SevenNet-l3i5 (machine-learned potential) predicts that hexagonal Sc2Hf3Fe (P6_3/mmc, #194) has a lowest optical phonon at the zone centre (negative if imaginary) of -65.47 cm⁻¹. MACE-MPA-0 (machine-learned potential) gives tetragonal Sr4Zr3O10 (I4/mmm, #139) a volume of 15.3 Å³/atom.